First-principles data

| Formula | Space group | System | Theory | Work function [eV] |
|---|---|---|---|---|
| YZrGe (001) surface | I4/mmm, tetragonal | 7.9 Å film | HSE06 | 2.75 |